Calculated properties

We ran r2SCAN on the lithium gallium telluride LiGaTe2 (Pna2_1) and found that its density ρ is 4.56 g/cm³, its energy above the lowest-energy combination of other phases is -26 meV atom⁻¹ and its cohesive energy E_c is 2.98 eV/atom.
When the copper zirconium titanium oxide CuZrTiO5 (P2_12_12_1) is calculated with r2SCAN+U+rVV10, the shear modulus μ is 70 GPa and the elastic modulus is 184 GPa.
We ran r2SCAN on the palladium telluride Pd3Te (I-4) and found that its net magnetization is 0.00 μB/atom.
We ran HSE06 on Cu2CdO4 (P2/c) and found that its theoretical min. direct gap is 2.07 eV and its theoretical SOC-corrected band gap is 1.66 eV.
When the (001) surface of Mn2Al2Ge (P4/nmm) (slab: large) is calculated with BEEF-vdW, on RPBE's structures, the H adsorption energy (BEEF-vdW) is -0.39 eV, the S adsorption energy (BEEF-vdW) is -1.05 eV and the BEEF-vdW adsorption energy of H relative to that of S is 0.66 eV.
We ran r2SCAN on the potassium zinc zirconium fluoride KZnZrF7 (Cmcm) and found that its V/N is 14.1 Å^3/atom.
We ran r2SCAN on intermetallic WCo2Zn(110) (Fm-3m) and found that its E_surf is 2.74 J m-2.
When Bi8In3IrO27STa4 (P1) is calculated with HSE06, the net magnetization is 0.00 μB/atom.
When intermetallic CrIrAu (P4/nmm) is calculated with r2SCAN, the V/N is 15.1 Å^3/atom.
We ran r2SCAN on O7SrTe2 (Imma) and found that its shear modulus μ is 81 GPa and its elastic modulus is 194 GPa.
When the bismuth molybdenum oxide Bi14Mo5O36 (C2) is calculated with r2SCAN, the shear modulus μ is 33 GPa and the elastic modulus is 87 GPa.
We ran r2SCAN+rVV10 on AuCsHg2Si2Te6 (P2/c) and found that its V/N is 35.8 Å^3/atom.